Calculated properties

Crystal & Space group & Case & Method & Remark & Result \\
\hline
amorphous In-Ga oxide (In:Ga = 3:1) & - & O atom (neighbours Ga at 1.84 Å (which has 3 O), In at 2.21 Å (5 O), In at 2.32 Å (6 O), In at 2.37 Å (5 O); 2.76 Å from the defect) at an O vacancy (charge +1; the missing O was bonded to 3 In and 1 Ga; nearest metals Ga at 1.8 Å, In at 2.3 Å, In at 2.4 Å, In at 3.2 Å and In at 3.7 Å) & LAK on r2SCAN geometries & not checked against measurements; a learned potential made the glass; it may ionize in a larger cell; this form is never the stable one in HSE06 & isotropic ¹⁷O hyperfine coupling -51.4 MHz; principal ¹⁷O hyperfine value (smallest in size) -42.5 MHz; principal ¹⁷O hyperfine value (middle in size) -42.7 MHz; principal ¹⁷O hyperfine value (largest in size) -69.1 MHz \\
reaction 2 Ru(dmbd)(CO)3(g) + 9 SiH2Cl2(g) → Ru2Si3(s) + 6 SiHCl3(g) + 4 CH3CCH(g) + 6 CO(g) + 8 H2(g) & - & dmbd: 2,3-dimethylbutadiene & ωB97M-V with measured sublimation enthalpies and rev-vdW-DF2's formation energy of the solid & this method missed its lab check & reaction enthalpy at 298 K 5.96 eV \\
alpha-quartz silica & P3_221 & Cu at the Si position (CuSi), charge -2, spin 1/2, about C2 symmetry, nucleus: O with 1 Si at 1.55 Å and 1 Cu at 1.87 Å, 1.87 Å from the atom with the most spin, mean of 2 alike & DD-PBE0 on HSE06 geometries & - & isotropic ¹⁷O hyperfine coupling a -20.8 MHz; axial ¹⁷O hyperfine coupling b (A∥ = a + 2b) -6.19 MHz; quadrupole coupling eQVzz/h of ¹⁷O -3.06 MHz; net spin on the atom (in its Voronoi cell) 0.030 electrons \\
Ru_3 cluster adsorbed on Rh(111) & - & adsorbed without reacting with the surface & r2SCAN+rVV10 & this method missed its lab check; the slab's magnetism may be an artefact; its magnetic state differs between methods & energy of the heaped or upright form less the flat-lying form 1.77 eV \\
polar o-HfO2 with 6.25% of the cations replaced by Si & - & (001) film, biaxial strain ε = -2%, one quasi-random cation arrangement in a Hf30Si2O64 cell & r2SCAN+rVV10 & - & mean Born effective charge of Si 4.22 e; mean Born effective charge of Hf 5.19 e; mean Born effective charge of O -2.56 e \\
one Co atom on a free-standing octahedral (1T) SnS2 monolayer missing one S atom from its upper face & - & - & RPBE on r2SCAN+rVV10 geometries & not checked against measurements; from below, a trap on the path costs more to leave & barrier to pass through the sheet from where it lands (from above) 1.44 eV; barrier to pass through the sheet from where it lands (from below) 2.16 eV \\
Ba,Nb-codoped polar orthorhombic HfO2 (Pca2₁) with 3.12% Ba and 6.25% Nb on the cation sites & - & σ = 0, single SQS configuration, Hf29Nb2BaO64 & HSE & not checked against measurements & lattice constant a 5.267 Å; lattice constant b 5.051 Å; lattice constant c 5.083 Å \\
amorphous Ga-Zn oxide (Ga:Zn = 1:2) & - & O atom (neighbours Ga at 1.86 Å (which has 4 O), Ga at 1.88 Å (4 O), Zn at 2.11 Å (4 O); 2.46 Å from the defect) at interstitial H (charge -1; as H on metal; nearest metals Zn at 1.6 Å, Zn at 1.8 Å, Ga at 2.8 Å, Ga at 2.9 Å and Ga at 3.1 Å) & LAK on r2SCAN geometries & such values missed their lab check; a learned potential made the glass; usually not the lowest form at this charge & quadrupole coupling C_Q of ¹⁷O 6.05 MHz; field-gradient asymmetry η 0.64 \\